{"compound": "amorphous-phase InGaZnO4", "system": "Zn atom (bonded to 4 O; 3.39 Å from the defect) at interstitial H (charge +1; as a hydroxyl; nearest metals Ga at 2.4 Å, Zn at 2.6 Å, Ga at 2.6 Å, Ga at 3.1 Å and Zn at 3.1 Å)", "method": "r2SCAN", "remark": "not checked against measurements; a learned potential made the glass; without the cell's charged background, about 0.2 eV higher per unit of positive charge; with the core hole its sign may differ", "Zn 1s binding energy shift without final-state effects, relative to the Zn average in the defect-free film [eV]": 0.17, "Zn 1s binding energy shift without final-state effects, relative to the same atom in the absence of the defect [eV]": -0.02}